First-principles data

compound  system  theory  remark  ⁷¹Ga quadrupolar coupling constant C_Q [MHz]
amorphous InGaZnO4  Ga atom (bonded to 4 O; 2.81 Å from the defect) at interstitial H (charge +1; as a hydroxyl; nearest metals In at 2.4 Å, In at 2.7 Å, Zn at 2.8 Å, Ga at 2.8 Å and In at 2.9 Å)  LAK on r2SCAN geometries  such values missed their lab check; a learned potential made the glass  9.9